| formula | space group | functional | result |
|---|---|---|---|
| Sc5GeTe4 | I4/m | the Boltzmann equation for a metal (on r2SCAN's electron-phonon coupling, with PBEsol's spin-orbit correction) | mean free path of electrons at 300 K in r2SCAN, with any correction for spin-orbit coupling 4.7 nm; phonon-limited resistivity at 300 K in r2SCAN, with any correction for spin-orbit coupling 42.03 μΩ cm; resistivity at 300 K of a square wire 8 nm wide in r2SCAN, with any correction for spin-orbit coupling 42.0 μΩ cm; Drude lifetime of the electrons at 300 K in r2SCAN, with any correction for spin-orbit coupling 10.6 fs; ratio of the highest to the lowest resistivity by direction 1.61; phonon-limited resistivity at 300 K along the best direction 31.44 μΩ cm |
| Ti3GeC | Cmcm | phonons alone in r2SCAN, at 300 K | mean free path of electrons at 300 K in r2SCAN, with any correction for spin-orbit coupling 4.5 nm; phonon-limited resistivity at 300 K 29.48 μΩ cm |
| Ti2CO | I4_1/amd | phonons alone in r2SCAN, at 300 K | mean free path of electrons at 300 K in r2SCAN, with any correction for spin-orbit coupling 5.3 nm; phonon-limited resistivity at 300 K in r2SCAN, with any correction for spin-orbit coupling 19.32 μΩ cm |
| Mg5VRh6 | Cmmm | phonons alone in r2SCAN, at 300 K | mean free path of electrons at 300 K in r2SCAN, with any correction for spin-orbit coupling 12.6 nm; phonon-limited resistivity at 300 K in r2SCAN, with any correction for spin-orbit coupling 10.73 μΩ cm |
| La2Y2Rh3 | I213 | phonons alone in r2SCAN, at 300 K | mean free path of electrons at 300 K in r2SCAN, with any correction for spin-orbit coupling 2.3 nm; phonon-limited resistivity at 300 K in r2SCAN, with any correction for spin-orbit coupling 131.47 μΩ cm |
| YIrGe | Pnma | the Boltzmann equation for a metal (on r2SCAN's electron-phonon coupling, with PBEsol's spin-orbit correction) | mean free path of electrons at 300 K in r2SCAN, with any correction for spin-orbit coupling 5.7 nm; phonon-limited resistivity at 300 K in r2SCAN, with any correction for spin-orbit coupling 65.94 μΩ cm; resistivity at 300 K of a square wire 8 nm wide in r2SCAN, with any correction for spin-orbit coupling 73.3 μΩ cm; Drude lifetime of the electrons at 300 K in r2SCAN, with any correction for spin-orbit coupling 11.8 fs; ratio of the highest to the lowest resistivity by direction 2.11; phonon-limited resistivity at 300 K along the best direction 54.06 μΩ cm |
| LaTa2Ir2 | I4/mmm | the Boltzmann equation for a metal (on r2SCAN's electron-phonon coupling, with PBEsol's spin-orbit correction) | mean free path of electrons at 300 K in r2SCAN, with any correction for spin-orbit coupling 7.7 nm; phonon-limited resistivity at 300 K in r2SCAN, with any correction for spin-orbit coupling 18.85 μΩ cm; resistivity at 300 K of a square wire 8 nm wide in r2SCAN, with any correction for spin-orbit coupling 27.7 μΩ cm; Drude lifetime of the electrons at 300 K in r2SCAN, with any correction for spin-orbit coupling 13.6 fs; ratio of the highest to the lowest resistivity by direction 1.96; phonon-limited resistivity at 300 K along the best direction 15.77 μΩ cm |
| C40 titanium disilicide | P6_222 | phonons alone in r2SCAN, at 300 K | mean free path of electrons at 300 K in r2SCAN, with any correction for spin-orbit coupling 9.7 nm; phonon-limited resistivity at 300 K in r2SCAN, with any correction for spin-orbit coupling 13.66 μΩ cm |